First-principles data

Crystal, Symmetry, System, Method, Result
ordered Sr0.5Ca0.5P, "P-62m, #189", "Si incorporated on the P sublattice (Si_P), site 2e at 0 0 0.19", r2SCAN+rVV10 with HSE06 band edges, emission width at 300 K (hole capture at charge -1) 0.27 eV
β-Ga2O3, -, "Fe incorporated on the Ga sublattice (Fe_Ga), site 4i at 0.34 0 0.19", r2SCAN with HSE06 band edges, emission width at 300 K (electron capture at charge +2) 0.53 eV